Calculations on MgZn$_2$S$_2$Te (Imm2, no. 44) with r2SCAN meta-GGA yield a frequency of the lowest Γ-point optical mode (negative values denote imaginary frequencies) of 60.86 cm-1, an isotropic average of the lattice thermal conductivity tensor at 300 K of 9.579 W/(m K) and a directionally averaged lattice thermal conductivity at 300 K without isotope scattering of 9.960 W/(m K). Calculations on Pt5Ag (Cmmm) with r2SCAN meta-GGA yield a frequency of the lowest Γ-point optical mode (negative values denote imaginary frequencies) of 95.12 cm-1. Calculations on RbLiMg3O4 (Cm) (on the lattice of RbLiCd3O4) with r2SCAN meta-GGA yield a frequency of the lowest Γ-point optical mode (negative values denote imaginary frequencies) of 62.78 cm-1. With r2SCAN meta-GGA, we obtain for KAlSeTe (I2$_1$2$_1$2$_1$, no. 24) (uniaxially strained by +3.6% along [010]) a frequency of the lowest Γ-point optical mode (negative values denote imaginary frequencies) of 42.22 cm-1, a mean electronic dielectric constant ε$_∞$ of 4.680 and a directionally averaged long-wavelength refractive index of 2.163.